According to r²SCAN-L, Mo5Al [Cmmm] has a N(E) within ~0.2 eV of E_F of 0.969 states/eV per atom. According to DFT-LDA, Hf3ZrMo2N6 [P-6m2] has a N(E) within ~0.4 eV of E_F of 0.525 states/eV per atom. At the PET-OMAD-S+D3(BJ) (machine-learned potential) level, ICl3 [P-1] (at 2 GPa) (remark: without LO-TO splitting) shows a highest Γ-point phonon frequency of 352 cm⁻¹. According to r2SCAN meta-GGA, HfCo₃B [Pm-3m, No. 221] has a formation energy per atom of -0.31 eV/atom.